{"formula": "GaIn₂Cu₃O₆", "sg": "P6₃/mcm", "case": "temperature: 300, grain: 50, mass of: Ga, mass: 114.8", "xc": "Boltzmann equation in r2SCAN+U, with Ga's mass set to 114.8", "r2SCAN+U mean phonon thermal conductivity κph from the Boltzmann transport equation for 50 nm grains at room temperature with the mass of one atomic species altered [W/mK]": 6.62}
{"formula": "CaCu2O4", "sg": "I41/a", "case": "temperature: 300, grain: 50, mass of: Ca, mass: 63.5", "xc": "Boltzmann equation in r2SCAN+U, with Ca's mass set to 63.5", "r2SCAN+U mean phonon thermal conductivity κph from the Boltzmann transport equation for 50 nm grains at room temperature with the mass of one atomic species altered [W/mK]": 7.48}